{"formula": "Ca3MnN4", "sg": "Pnma", "xc": "r2SCAN", "high-frequency edge of the phonon DOS [cm-1]": 848}
{"formula": "ReGaSi", "sg": "P4/nmm, tetragonal", "xc": "HSE06 + spin-orbit coupling", "σ_aa/τ at zero doping and T = 300 K [×10¹⁸ per Ω m s]": 2.1e-05, "σ_aa/τ at zero doping and T = 600 K [×10¹⁸ per Ω m s]": 0.025, "σ_aa/τ at zero doping and T = 900 K [×10¹⁸ per Ω m s]": 0.34, "conductivity-to-relaxation-time ratio (undoped, c direction, 300 K) [×10¹⁸ per Ω m s]": 8e-06, "conductivity-to-relaxation-time ratio (undoped, c direction, 600 K) [×10¹⁸ per Ω m s]": 0.012, "conductivity-to-relaxation-time ratio (undoped, c direction, 900 K) [×10¹⁸ per Ω m s]": 0.18}